First-principles data

1. gaseous PtCl2(CO)2, name: dicarbonyldichloroplatinum: ωB97X-D3(BJ) distance from the platinum centre to a ligand chlorine atom 2.282 Å, distance from the platinum centre to a ligand carbon atom 1.904 Å, θ(C–Pt–C) 98 °, smallest angle subtended at platinum by its carbon and chlorine neighbours 85 °, largest ∠C–Pt–Cl 177 °, θ(Cl–Pt–Cl) 92 °
2. insertion channel of the gas-phase SiH₂ + PtCl₂(CO)₂ reaction leading to Pt(SiH₂Cl)Cl(CO)₂: ωB97X-D3(BJ) separation in the product of the platinum and chlorine atoms whose bond was cleaved 3.71 Å, Mayer bond order (MBO) of the cleaved Pt–Cl bond in the product 0.00, Pt-Si distance in the product (new bond) 2.35 Å, Mayer bond order of the new Pt-Si bond in the product 0.85, Si-Cl distance in the product (new bond) 2.08 Å, Mayer bond order of the new Si-Cl bond in the product 1.07